Calculated properties

According to optB88-vdW//rev-vdW-DF2, the reaction cyclo[C(CH2CH3)(SiCl)CHCHCHCH]* → (EtCp)* + SiCl* on Si-terminated CoSi2(111) (remark: the same calculation in rev-vdW-DF2 missed its lab check) has an activation energy (Ea) relative to the adsorbed reactant state of 0.87 eV.

According to optB88-vdW//rev-vdW-DF2, the decomposition of surface-bound CH₂OH to surface-bound CHOH and hydrogen adatom on W(110) (remark: the same calculation in rev-vdW-DF2 missed its lab check) has an activation energy (Ea) relative to the adsorbed reactant state of 0.53 eV.

According to optB88-vdW//rev-vdW-DF2, RhH(PF₃)* → RhH* + PF₃* on Si-terminated RhSi(011) (MnP-type, b < a < c) (remark: the same calculation in rev-vdW-DF2 missed its lab check) has an activation energy (Ea) relative to the adsorbed reactant state of 1.49 eV.

According to optB88-vdW//rev-vdW-DF2, the surface reaction SiH₂Cl₂_ad → SiH₂Cl_ad + Cl_ad on Si-precovered, Si-terminated C54-TiSi₂(111) (8.8 Si_ad nm⁻²) (in-plane cell area 1.36 nm²) (remark: the same calculation in rev-vdW-DF2 missed its lab check on clean surfaces' barriers) has an activation energy (Ea) relative to the adsorbed reactant state of 0.89 eV, a reverse activation barrier from the separately adsorbed products of 1.25 eV and an apparent activation energy relative to the gas-phase reactant of 0.44 eV.

At the rev-vdW-DF2 level, Al–ligand bond cleavage on Al-terminated Al₃Ta(110) (Al(N(CH₃)₂)F* → AlF* + N(CH₃)₂*) (remark: this method missed its lab check) shows an activation energy (Ea) relative to the adsorbed reactant state of 1.11 eV.

At the RPBE//rev-vdW-DF2 level, the reaction RuOF* → RuO* + F* on Ru(0001) precovered with 13.8 Zn per nm² (1.02 nm² cell) shows an activation energy (Ea) relative to the adsorbed reactant state of 0.12 eV and a transition-state destabilisation relative to the clean surface, both energies referenced to the gas (positive = less stable) of -1.31 eV.

According to r2SCAN+rVV10//rev-vdW-DF2, Ni(C₂H₅)Cl(ads) → Ni(C₂H₄)Cl(ads) + H(ads) on NiAl(110) with mixed Al/Ni termination (remark: the same calculation in rev-vdW-DF2 missed its lab check; the barrier may be too low, as DFT didn't follow the whole path) has an activation energy (Ea) relative to the adsorbed reactant state of 0.50 eV.

At the RPBE//rev-vdW-DF2 level, the formation of cyclo[CH(Si)CHCHCHCH]* and H* from cyclo[CH(SiH)CHCHCHCH]* on the Si termination of tetragonal MoSi₂(112) (remark: the surface itself rearranges; the barrier may be too low, as DFT didn't follow the whole path) shows an activation energy (Ea) relative to the adsorbed reactant state of 0.66 eV.

According to RPBE//rev-vdW-DF2, SiBrCl(ads) → SiCl(ads) + Br(ads) on TiSi(210) (Si termination, b < c < a setting) has an activation energy (Ea) relative to the adsorbed reactant state of 0.15 eV.

At the RPBE//rev-vdW-DF2 level, the surface reaction Ti(NH₃)F₂_ads → TiF₂_ads + NH₃_ads at the N/Ti-terminated (100) surface of TiN shows an activation energy (Ea) relative to the adsorbed reactant state of 0.69 eV.

According to RPBE//rev-vdW-DF2, the reaction Ir(MeCp)* → Ir* + (MeCp)* on Ir(211) (remark: DFT didn't follow the whole path; the saddle is mainly another motion than the bond's breaking) has an activation energy (Ea) relative to the adsorbed reactant state of 1.56 eV.

According to r2SCAN+rVV10//rev-vdW-DF2, the reaction AlClF* → AlF* + Cl* on Al-terminated γ-TiAl(110) (remark: the same calculation in rev-vdW-DF2 missed its lab check; the slab's lower magnetic state isn't used) has an activation energy (Ea) relative to the adsorbed reactant state of 0.55 eV.

At the rev-vdW-DF2 level, OSiO_ads → SiO_ads + O_ads on silicon-terminated NbSi₂(10-12) (remark: this method missed its lab check; the surface itself rearranges; the barrier may be too low, as DFT didn't follow the whole path) shows an activation energy (Ea) relative to the adsorbed reactant state of 0.55 eV.

At the r2SCAN+rVV10//rev-vdW-DF2 level, CHCHCH_ads → C₂H₂_ads + CH_ads on the Ni/Si-terminated (111) face of NiSi (areal density of preadsorbed Si = 13.0 nm⁻²) (in-plane cell area 1.16 nm²) (remark: the same calculation in rev-vdW-DF2 missed its lab check on clean surfaces' barriers) shows an activation energy (Ea) relative to the adsorbed reactant state of 1.83 eV, a reverse activation barrier from the separately adsorbed products of 1.71 eV and a transition-state destabilisation relative to the clean surface, both energies referenced to the gas (positive = less stable) of 0.70 eV.

According to RPBE//rev-vdW-DF2, the decomposition of surface-bound CH₃CH(CH₃)NC(CH₃)NC(CH₂)CH₃ to surface-bound CH₃CH(CH₂)NC(CH₃)NC(CH₂)CH₃ and hydrogen adatom on Cu(111) has an activation energy (Ea) relative to the adsorbed reactant state of 1.62 eV.

According to optB88-vdW//rev-vdW-DF2, Al(C₂H₅)F₂(ads) → Al(C₂H₅)F(ads) + F(ads) on IrAl(110) with mixed Al/Ir termination (remark: the same calculation in rev-vdW-DF2 missed its lab check) has an activation energy (Ea) relative to the adsorbed reactant state of 0.70 eV and an apparent activation energy relative to the gas-phase reactant of -1.54 eV.

According to rev-vdW-DF2, CH₃CH(ads) → CH₂CH(ads) + H(ads) on CoSi(100) with mixed Co/Si termination (remark: this method missed its lab check) has an activation energy (Ea) relative to the adsorbed reactant state of 0.26 eV.

According to rev-vdW-DF2, the decomposition step of surface-bound cyclic C(CHCH)CHCHCHCH to cyclic C(CHCH)CCHCHCH plus adsorbed H on Rh(211) (remark: this method missed its lab check) has an activation energy (Ea) relative to the adsorbed reactant state of 0.56 eV.

According to RPBE//rev-vdW-DF2, the reaction CCCCC* → CCCC* + C* on Al-terminated θ-CuAl2(001) (remark: the surface itself rearranges) has an activation energy (Ea) relative to the adsorbed reactant state of 1.91 eV.

At the r2SCAN+rVV10//rev-vdW-DF2 level, the conversion of star-type C4* to CCC* by loss of C* on the aluminum-terminated (110) face of Al₃Ti (star-C4: three bare carbon atoms around a fourth) (remark: the same calculation in rev-vdW-DF2 missed its lab check) shows an activation energy (Ea) relative to the adsorbed reactant state of 0.84 eV.

According to RPBE//rev-vdW-DF2, Co–O bond scission of CoO* to Co* + O* over Co(0001) (remark: the saddle has no imaginary mode on a rigid slab) has an activation energy (Ea) relative to the adsorbed reactant state of 0.07 eV.

At the rev-vdW-DF2 level, CH₃N(CH₂)CHCHN(CH₂)CH₃* -> CH₃N(CH₂)CHCN(CH₂)CH₃* + H* on δ-Ni₂Si(100) with Ni termination, in the b < a < c setting (remark: this method missed its lab check) shows an activation energy (Ea) relative to the adsorbed reactant state of 1.31 eV.

At the rev-vdW-DF2 level, CHCC_ads → CCC_ads + H_ads on silicon-terminated TaSi₂(10-12) (remark: this method missed its lab check; the surface itself rearranges) shows an activation energy (Ea) relative to the adsorbed reactant state of 1.25 eV.

At the rev-vdW-DF2 level, the reaction Rh(CH3CH(CH2)CH3)F* → Rh(CH3CH(CH2)CH3)* + F* on Al/Rh-terminated RhAl(110) (remark: this method missed its lab check) shows an activation energy (Ea) relative to the adsorbed reactant state of 0.22 eV.